Simulation summary

With r²SCAN, we obtain for BaTa2As2O11 [R-3m, rhombohedral] ((11-20)-plane biaxial strain: -1.2%) (remark: doubtful: two programs disagree under PBEsol) a shortest center-to-vertex distance in the O coordination polyhedron of 1.650 Å.
Calculations on monoclinic BaBiO3 [C2/m, monoclinic] with r²SCAN yield a shortest center-to-vertex distance in the O coordination polyhedron of 2.127 Å and a distance from oxygen to the furthest atom in its first coordination sphere of 2.303 Å.
With PBEsol, we obtain for TiSiO4 [I-4, tetragonal] ((001)-plane biaxial strain: +1.5%) (remark: doubtful) a shortest center-to-vertex distance in the O coordination polyhedron of 1.626 Å.
Calculations on α-WO3 [P4/ncc, tetragonal] ((001)-plane biaxial strain: -1%) with r²SCAN (remark: doubtful) yield a shortest center-to-vertex distance in the O coordination polyhedron of 1.737 Å.
Calculations on alpha-Zn2V2O7 with r²SCAN yield a shortest center-to-vertex distance in the O coordination polyhedron of 1.659 Å and a distance from oxygen to the furthest atom in its first coordination sphere of 1.772 Å.
With r²SCAN+D3(BJ), we obtain for Sn2O3 [C2/m, monoclinic] a shortest center-to-vertex distance in the O coordination polyhedron of 2.038 Å and a distance from oxygen to the furthest atom in its first coordination sphere of 2.123 Å.
With r²SCAN+D3(BJ), we obtain for β-V2O5 [P21/m, monoclinic] ((001)-plane biaxial strain: +2.4%) (remark: doubtful) a shortest center-to-vertex distance in the O coordination polyhedron of 1.561 Å.
With HSE06, we obtain for KNbO3 [P4mm] (-1.5% uniaxial strain along [001]) (remark: doubtful: two programs disagree under PBEsol) a shortest center-to-vertex distance in the O coordination polyhedron of 1.827 Å.
With HSE06, we obtain for thortveitite-type Co2As2O7 (under 10 GPa) (remark: doubtful: two programs disagree under PBEsol) a shortest center-to-vertex distance in the O coordination polyhedron of 1.660 Å and a distance from oxygen to the furthest atom in its first coordination sphere of 1.688 Å.
With r²SCAN, we obtain for Al3GaO6 [Pc, monoclinic] a shortest center-to-vertex distance in the O coordination polyhedron of 1.848 Å and a distance from oxygen to the furthest atom in its first coordination sphere of 2.155 Å.
With HSE06, we obtain for AlAsO4 [I-4, tetragonal] ((001)-plane biaxial strain: +3%) (remark: doubtful: two programs disagree under PBEsol) a shortest center-to-vertex distance in the O coordination polyhedron of 1.675 Å.